When ordered Ba0.25Sr0.75S0.25Se0.75 [#47] is calculated with r²SCAN (remark: doubtful), the electron effective mass is 0.41 m_0.